Ir(110)/Hf$_{0.5}$Zr$_{0.5}$O$_{2}$(100)/Ir(110) heterostructure in short circuit with Hf$_{0.5}$Zr$_{0.5}$O$_{2}$ in the P42/nmc phase, 8 cation planes thick, ordered alloy, clamped to the polar phase's lattice, pseudocubic indices, fourfold axis in the plane along the polar phase's long axis, fcc Ir strained to fit the film, abrupt single-domain model, at the narrower of its two interfaces | r²SCAN+rVV10 (remark: not checked against measurements; the film reconstructed here) | areal number density of film Hf to electrode Ir contacts: 7.6 per nm² | minimum d(Hf–Ir) across the interface (film Hf, electrode Ir): 2.88 Å | mean contact distance between the film's hafnium and the electrode's iridium atoms: 3.20 Å